Crystal, Case, Method, Remark, Net Bader charge per area of the lower Ir [e/nm²], Net Bader charge per area of the TiN [e/nm²], Net Bader charge per area of the upper Ir [e/nm²]
"fcc-Ir(111)/rs-TiN(111)/fcc-Ir(111) with an Ti-terminated, 7-atomic-layer TiN film", "layers given from bottom to top, coincidence supercell of 16:13:16 surface cells, strain ≤ 0.5%, close-packed directions rotated by 14° then 14° from one crystal to the next, leads in twin orientation", r²SCAN, an idealized interface, -8.2, 16.5, -8.2